Computed values

compound & symmetry & expt. & functional & remark & ΔE$_f$ [eV atom⁻¹] \\
\hline
tetragonal ZrWO$_5$ & I4mm & - & LDA & - & -2.83 \\
monoclinic RuRhCo$_2$ & C2/m & - & PET-OMat-S (machine-learned potential) & - & 0.14 \\
tetragonal In$_2$Ga$_5$N$_7$ & I$\bar{4}$m2 & - & PET-OMat-S (machine-learned potential) & - & -0.32 \\
orthorhombic ordered Si$_{0.5}$Ge$_{0.5}$ & Imm2 & - & LDA & - & 0.02 \\
orthorhombic MgPbF$_4$ & Pmn2$_1$ & - & PET-MAD-S 1.6 (machine-learned potential) & doubtful: it includes the strain energy of another functional's geometry & -3.06 \\
rhombohedral Sc$_2$Y$_2$AlN$_5$ & R3m & - & PBEsol & - & -1.74 \\
HfZrW2Nb2 & Imm2 & - & SevenNet-0 (machine-learned potential) & - & -0.07 \\
CaSb2O6 & Fm-3m & - & PBE & - & -1.60 \\
orthorhombic Nd$_3$CoB$_5$P$_2$ & Cmcm & - & PBE & - & -0.34 \\
trigonal K$_2$BaMgP$_2$O$_8$ & P$\bar{3}$m1 & - & PBEsol & - & -2.68 \\
Sr2Ti2Bi2OF2 & I4/mmm & - & BLYP & - & -2.21 \\
monoclinic TaVO$_5$ & Pm & - & PBE & doubtful: it includes the strain energy of another functional's geometry & -2.46 \\
rhombohedral ZrMoCN & R3m & - & PBE & - & -0.74 \\
BaSrZr2O6 & P4/mmm & - & optB88-vdW & doubtful: it includes the strain energy of another functional's geometry & -3.64 \\
tetragonal Pb$_2$NbSnO$_6$ & I4/m & - & MACE-MPA-0 (machine-learned potential) & - & -1.80 \\
tetragonal Sr$_2$ZrSnO$_6$ & P4/mmm & - & PBEsol & doubtful: it includes the strain energy of another functional's geometry & -2.82 \\
monoclinic Cs$_6$ZnSnTe$_6$ & Cm & - & PET-OMat-S+D3(BJ) (machine-learned potential) & - & -0.85 \\
hexagonal SnMoS$_4$ & P$\bar{6}$m2 & - & PBE+D3(BJ) & - & -0.52 \\
CuO & P42/mmc & CuO (C2/c): formation enthalpy -37.1 kcal/mol, or -0.804 eV/atom (298 K) & SevenNet-0 (machine-learned potential) & - & -0.61 \\
Hf2ZrO6 & I4/mmm & - & PBE & doubtful: it includes the strain energy of another functional's geometry & -3.37 \\
cubic Ta$_3$Mg & Pm$\bar{3}$n & - & PBE & - & 0.33 \\
monoclinic Bi$_2$CrNiO$_6$ & C2/c & - & PBE+U & - & -1.67 \\
rhombohedral LiPd$_4$AuAl$_2$ & R$\bar{3}$m & - & PET-OMat-S (machine-learned potential) & - & -0.69 \\
rhombohedral Mg$_5$Hg$_3$S$_4$Se$_4$ & R3m & - & PET-OMat-S (machine-learned potential) & - & -0.88 \\